Simulation summary

[r2SCAN] Li6Au (Cmcm), (001) surface: surface energy = 0.5 J/m²
[r²SCAN+rVV10] Pr2PbSe4 (I-42d), (211)-oriented surface: surface energy = 0.7 J/m²